DFT results

[r2SCAN+rVV10] LiMn4GaAs4 (I-42m, tetragonal): mean atomic volume = 20 Å³ per atom